Calculated properties

LAK predicts that YNiGa<sub>4</sub> [Cmcm] (DFT-r2SCAN optimised structure, a<sub>0</sub> < c<sub>0</sub> < b<sub>0</sub>) has an areal ballistic conductance for transport normal to the (001) plane of 0.519 ×10¹⁵ S/m², an areal ballistic conductance for transport normal to the (100) plane of 0.544 ×10¹⁵ S/m², an areal ballistic conductance for transport normal to the (010) plane of 0.352 ×10¹⁵ S/m², an areal ballistic conductance for transport normal to the (110) plane of 0.531 ×10¹⁵ S/m², an areal ballistic conductance for transport normal to the (101) plane of 0.530 ×10¹⁵ S/m² and an areal ballistic conductance for transport normal to the (011) plane of 0.491 ×10¹⁵ S/m².
r²SCAN predicts that YNiC2 [Amm2] (r2SCAN structure, axes a < b < c) (remark: the lattice has imaginary phonons at 295 K in one or more functionals) has an areal ballistic conductance for transport normal to the (111) plane of 0.422 ×10¹⁵ S/m².
r²SCAN gives Au<sub>2</sub>Ga [Cmc2<sub>1</sub>] (DFT-r2SCAN optimised structure, a<sub>0</sub> < c<sub>0</sub> < b<sub>0</sub>) an areal ballistic conductance for transport normal to the (001) plane of 0.283 ×10¹⁵ S/m², an areal ballistic conductance for transport normal to the (100) plane of 0.321 ×10¹⁵ S/m², an areal ballistic conductance for transport normal to the (010) plane of 0.299 ×10¹⁵ S/m², an areal ballistic conductance for transport normal to the (110) plane of 0.319 ×10¹⁵ S/m², an areal ballistic conductance for transport normal to the (101) plane of 0.312 ×10¹⁵ S/m² and an areal ballistic conductance for transport normal to the (011) plane of 0.289 ×10¹⁵ S/m².
r²SCAN with spin–orbit coupling predicts that ScAu [Pm-3m] (DFT-r2SCAN optimised crystal structure) (remark: the lattice has imaginary phonons at 295 K in one or more functionals) has an areal ballistic conductance for transport normal to the (001) plane of 0.648 ×10¹⁵ S/m², an areal ballistic conductance for transport normal to the (110) plane of 0.735 ×10¹⁵ S/m² and an areal ballistic conductance for transport normal to the (111) plane of 0.788 ×10¹⁵ S/m².
TASK predicts that NbIr [Pmma] (remark: not checked against measurements; the lattice has imaginary phonons at 295 K in one or more functionals) has an areal ballistic conductance for transport normal to the (001) plane of 0.825 ×10¹⁵ S/m², an areal ballistic conductance for transport normal to the (100) plane of 0.694 ×10¹⁵ S/m², an areal ballistic conductance for transport normal to the (010) plane of 0.962 ×10¹⁵ S/m², an areal ballistic conductance for transport normal to the (110) plane of 0.970 ×10¹⁵ S/m², an areal ballistic conductance for transport normal to the (101) plane of 0.832 ×10¹⁵ S/m² and an areal ballistic conductance for transport normal to the (011) plane of 1.00 ×10¹⁵ S/m².
r²SCAN with spin–orbit coupling gives Pd3Si [Pnma] (r2SCAN structure, axes c < a < b) an areal ballistic conductance for transport normal to the (111) plane of 0.237 ×10¹⁵ S/m².
LAK gives La2Ru3Ge5 [Ibam] (r2SCAN structure, axes c < a < b) an areal ballistic conductance for transport normal to the (111) plane of 0.110 ×10¹⁵ S/m².
HSE06 predicts that Cu3Au-type Mg<sub>3</sub>In (remark: not checked against measurements) has an areal ballistic conductance for transport normal to the (001) plane of 0.792 ×10¹⁵ S/m², an areal ballistic conductance for transport normal to the (110) plane of 0.810 ×10¹⁵ S/m², an areal ballistic conductance for transport normal to the (111) plane of 0.801 ×10¹⁵ S/m² and an orientation-averaged ballistic conductance per unit area of 0.804 ×10¹⁵ S/m².
HSE06 predicts that MgAg<sub>2</sub>In [Fm-3m] (remark: not checked against measurements; the lattice has imaginary phonons at 295 K in one or more functionals) has an areal ballistic conductance for transport normal to the (001) plane of 0.611 ×10¹⁵ S/m², an areal ballistic conductance for transport normal to the (110) plane of 0.605 ×10¹⁵ S/m², an areal ballistic conductance for transport normal to the (111) plane of 0.631 ×10¹⁵ S/m² and an orientation-averaged ballistic conductance per unit area of 0.615 ×10¹⁵ S/m².
PBEsol gives BaZnPb [P63/mmc] (r2SCAN structure) an areal ballistic conductance for transport normal to the (0001) plane of 0.0522 ×10¹⁵ S/m², an areal ballistic conductance for transport normal to the (10-10) plane of 0.0983 ×10¹⁵ S/m², an areal ballistic conductance for transport normal to the (11-20) plane of 0.100 ×10¹⁵ S/m² and an areal ballistic conductance for transport normal to the (10-11) plane of 0.0941 ×10¹⁵ S/m².
PBEsol predicts that YPd<sub>2</sub>Ga [Pnma] (structure relaxed with r2SCAN, axes chosen so that a > b > c) has an areal ballistic conductance for transport normal to the (001) plane of 0.367 ×10¹⁵ S/m², an areal ballistic conductance for transport normal to the (100) plane of 0.374 ×10¹⁵ S/m², an areal ballistic conductance for transport normal to the (010) plane of 0.560 ×10¹⁵ S/m², an areal ballistic conductance for transport normal to the (110) plane of 0.497 ×10¹⁵ S/m², an areal ballistic conductance for transport normal to the (101) plane of 0.379 ×10¹⁵ S/m² and an areal ballistic conductance for transport normal to the (011) plane of 0.461 ×10¹⁵ S/m².
r²SCAN with spin–orbit coupling gives Pd<sub>5</sub>AgP [P4/mmm] (DFT-r2SCAN optimised crystal structure) an areal ballistic conductance for transport normal to the (001) plane of 0.572 ×10¹⁵ S/m², an areal ballistic conductance for transport normal to the (100) plane of 0.546 ×10¹⁵ S/m², an areal ballistic conductance for transport normal to the (110) plane of 0.581 ×10¹⁵ S/m², an areal ballistic conductance for transport normal to the (101) plane of 0.565 ×10¹⁵ S/m² and an areal ballistic conductance for transport normal to the (111) plane of 0.575 ×10¹⁵ S/m².